Calculated properties

Compound, Symmetry, Theory, Remark, Theoretical offset of the absorption onset above the band gap [eV], Direct absorption onset at α = 10 μm⁻¹ [eV], Coefficient of direct absorption for 589 nm light [per μm], Maximum theoretical PV efficiency for a 0.5-micrometer-thick absorber (direct absorption only) [%]
Cs₃Al₂Bi₃, "P2₁/m, no. 11", r²SCAN+rVV10 shifted to the HSE06 gap, -, 0.04, 1.92, 16, 30.5
Cs3Ag2PdF9, P-3m1, r²SCAN shifted to the HSE06 gap, -, 0.02, 0.97, 36, 19.2
NaLuFeO₃, "Cmcm, no. 63", r²SCAN+U shifted to the HSE06 gap, -, 0.47, 3.56, 0.00, 7.7
Cs₄US₅, "I4, no. 79", r²SCAN shifted to the HSE06 gap+SOC, -, 0.13, 2.82, 0.00, 16.8
RbYGeSe₃, "P2₁/m, no. 11", r²SCAN+rVV10 shifted to the HSE06 gap, -, 0.14, 2.28, 2.8, 25.9
IrBiAs, "P2₁/c, no. 14", r²SCAN shifted to the HSE06 gap+SOC, -, 0.18, 1.08, 45, 6.7
CsLiPbSe₂, "C2/m, no. 12", r²SCAN+rVV10 shifted to the HSE06 gap, -, 0.14, 3.12, 0.00, 14.4
AgRhF5, C2/c, r²SCAN shifted to the HSE06 gap, -, 0.02, 1.03, 6.0, 30.8
BaSrAg₂H₆, "C2/c, no. 15", r²SCAN shifted to the HSE06 gap, -, 0.28, 2.49, 6.1, 23.9
Rb₃Sc₃PaTe₈, "R3̄m, no. 166", r²SCAN+rVV10 shifted to the HSE06 gap, -, 0.22, 3.05, 0.55, 14.3
RaWN₃, "C2/m, no. 12", r²SCAN shifted to the HSE06 gap, -, 0.09, 2.40, 0.00, 18.2
Sn2SiSe4, P21/m, r²SCAN+rVV10 shifted to the HSE06 gap, -, 0.65, 2.34, 2.7, 15.0
SnTe₂, "I4̄2d, no. 122", r²SCAN shifted to the HSE06 gap+SOC, -, 0.56, 1.70, 31, 16.7
TiVO₄, "Cmmm, no. 65", r²SCAN+U shifted to the HSE06 gap, -, 0.43, 3.93, 0.00, 6.3
AgInGe₂O₆, "C2/c, no. 15", r²SCAN shifted to the HSE06 gap, -, 0.90, 4.57, 0.19, 9.5
LuRhF7, P21, r²SCAN shifted to the HSE06 gap, -, 0.05, 2.34, 0.00, 8.7
Cs2Cu2SeS, Amm2, r²SCAN+rVV10 shifted to the HSE06 gap, -, 0.00, 2.89, 0.00, 10.3
Fe₅O₃F₇, "C2, no. 5", r²SCAN+U shifted to the HSE06 gap, -, 0.47, 2.92, 4.0, 13.4
tavorite LiMn(PO₄)(OH), -, r²SCAN+U shifted to the HSE06 gap, -, 0.52, 3.90, 0.00, 4.2
SrLaCuSe₃, "Pnma, no. 62", r²SCAN+rVV10 shifted to the HSE06 gap, -, 0.56, 2.99, 1.7, 18.7
Na₂USnCl₈, "P2/m, no. 10", r²SCAN+U shifted to the HSE06 gap, -, 0.60, 4.70, 0.00, 5.6
RbLiSnSe₃, "P2₁/m, no. 11", r²SCAN+rVV10 shifted to the HSE06 gap, -, 0.34, 2.47, 4.3, 23.6
BaTmCo4O7, P1, r²SCAN+U shifted to the HSE06 gap, 4f levels left out, 0.10, 3.09, 5.6, 20.9
CaLaCrMoO₆, "Pc, no. 7", r²SCAN+U shifted to the HSE06 gap, -, 0.18, 1.95, 10, 18.1
Li₂CeS₃, "C2/m, no. 12", r²SCAN shifted to the HSE06 gap, -, 0.13, 2.56, 0.00, 12.9
Rb3SbH2, P-1, r²SCAN+rVV10 shifted to the HSE06 gap, -, 0.15, 2.82, 0.00, 16.0
RaSr2Po3, P-3m1, r²SCAN shifted to the HSE06 gap+SOC, -, 0.20, 2.18, 7.7, 25.7
BiTe₂, "C2/m, no. 12", r²SCAN+rVV10 shifted to the HSE06 gap, -, 0.04, 1.31, 53, 22.3
CsCuBrF₂, "Cmcm, no. 63", r²SCAN shifted to the HSE06 gap, -, 0.02, 3.06, 0.00, 8.7
TlAlGeS3, P21/m, r²SCAN shifted to the HSE06 gap, -, 0.35, 2.30, 5.2, 21.1
K₂Li₂PaTe₄, "C2/m, no. 12", r²SCAN+rVV10 shifted to the HSE06 gap, -, 0.85, 3.46, 0.00, 6.4
Ba3Zr2S7, P42/mnm, r²SCAN+rVV10 shifted to the HSE06 gap, -, 0.22, 2.62, 1.7, 22.1